First-principles data

We ran r²SCAN+rVV10 on the polar Pca2₁ phase of Hf₀.₅Zr₀.₅O₂ with 6.25 cat.% Sr and 12.5 cat.% Ta (zero pressure, one Hf₁₃Zr₁₃Ta₄Sr₂O₆₄ SQS) and found that its ECN of Ta is 6.4, its d_mean(Ta), bond length is 2.040 angstrom, its ECN of Hf is 6.6, its d_mean(Hf), bond length is 2.129 angstrom, its ECN of Zr is 6.6 and its d_mean(Zr), bond length is 2.142 angstrom.